Q: What does r2SCAN meta-GGA give for the point defect W_Ru in ruthenium diboride [Pmmn, #59] (sublattice concentration 1/8)?
A: The density of states N(E) averaged over approximately E_F ± 0.4 eV is 0.190 states/eV per atom.

Task: estimate the r²SCAN+SOC result for imiterite Ag2HgS2(0 1 0) (film thickness 7.9 Å).
Answer: E_vac − E_CBM 4.4 eV

Q: What does DFT-LDA give for Hf2NbS3Te3 [P3m1, #156]?
A: The density of states N(E) averaged over approximately E_F ± 0.4 eV is 0.434 states/eV per atom.

Q: What does HSE06 hybrid DFT give for the (110) surface of AgInSn2 [P4/mmm] (7.0 Å film)?
A: The density of states N(E) averaged over approximately E_F ± 0.2 eV is 0.304 states/eV per atom.